Calculated properties

When AlGd₂MnO₆ [R-3, rhombohedral] (under an applied pressure of 4 GPa) is calculated with DFT (PBE), the density of states within about 0.2 eV of the Fermi level is 0.370 states/eV per atom, the spin polarisation near the Fermi level is 93.79 % and the largest spin moment on one atom is 6.790 μB.
When boron phosphide [P-6m2, hexagonal] is calculated with DFT (PBEsol), the density of states within about 0.2 eV of the Fermi level is 0.310 states/eV per atom, the mean Fermi velocity is 14.26 10⁵ m/s and the energy relative to the zinc blende structure is 1222 meV/atom.
We ran revTPSS on NaPdPtSb [P3m1, trigonal] (using the PdPtSbBi cell parameters) and found that its density of states within about 0.2 eV of the Fermi level is 0.553 states/eV per atom and its mean Fermi velocity is 4.879 10⁵ m/s.
We ran DFT (PBE) on AgCl₂F₂In [P4mm, tetragonal] and found that its density of states within about 0.2 eV of the Fermi level is 0.187 states/eV per atom.
When CMo₂N₃Nb₂ [P2/m, monoclinic] is calculated with WC, the density of states within about 0.2 eV of the Fermi level is 0.283 states/eV per atom.
When Ga₃Pd₄Si [R3, rhombohedral] is calculated with DFT (PBE), the density of states within about 0.2 eV of the Fermi level is 0.207 states/eV per atom.
When Ga4PSb3 [Pmm2] (on the lattice of In4PSb3) is calculated with DFT (PBEsol), the density of states within about 0.2 eV of the Fermi level is 0.050 states/eV per atom, the shear modulus (Hill average) is 24.27 GPa, the Young's modulus (Hill average) is 50.05 GPa, the Poisson's ratio (Hill average) is 0.031, the longitudinal speed of sound in a polycrystal is 3.391 km/s and the transverse speed of sound in a polycrystal is 2.359 km/s.
We ran AM05 on Co₃PdPt₃ [R3, rhombohedral] and found that its density of states within about 0.2 eV of the Fermi level is 0.993 states/eV per atom, its spin polarisation near the Fermi level is -57.16 % and its largest spin moment on one atom is 1.960 μB.
We ran PBE+D3(BJ) on hafnium ditelluride [P-3m1, trigonal] (biaxially strained by -1% in the (0001) plane) and found that its density of states within about 0.2 eV of the Fermi level is 0.308 states/eV per atom, its mean Fermi velocity is 5.405 10⁵ m/s, its energy relative to the unstrained cell is 1.575 meV/atom and its mean in-plane stress, positive in tension is -0.895 GPa.
When Si3CGe2 [P3m1] (-0.5% biaxial strain in the (10-10) plane) is calculated with vdW-DF, the density of states within about 0.2 eV of the Fermi level is 0.099 states/eV per atom.
When La2MoSbTe2 [P-4m2] is calculated with optB88-vdW, the density of states within about 0.2 eV of the Fermi level is 0.979 states/eV per atom.
We ran TPSS on CaCu5-type lanthanum pentanickel [P6/mmm, hexagonal] and found that its density of states within about 0.2 eV of the Fermi level is 0.905 states/eV per atom, its spin polarisation near the Fermi level is -41.91 % and its largest spin moment on one atom is 0.360 μB.
When MoTaTiW [Cmm2, orthorhombic] is calculated with PW91, the density of states within about 0.2 eV of the Fermi level is 1.024 states/eV per atom.
When CoCu₃Pt₃ [Imm2, orthorhombic] is calculated with DFT (PBE), the density of states within about 0.2 eV of the Fermi level is 1.134 states/eV per atom, the spin polarisation near the Fermi level is -40.77 % and the largest spin moment on one atom is 1.791 μB.
When MoVC2 [Pmma] is calculated with DFT (r2SCAN), the density of states within about 0.2 eV of the Fermi level is 0.603 states/eV per atom.
When CMoNTi [P3m1, trigonal] (+0.5% [0001] uniaxial strain) is calculated with DFT (PBE), the density of states within about 0.2 eV of the Fermi level is 0.896 states/eV per atom, the mean Fermi velocity is 2.576 10⁵ m/s, the energy relative to the unstrained cell is 0.349 meV/atom and the uniaxial stress, positive in tension is 1.921 GPa.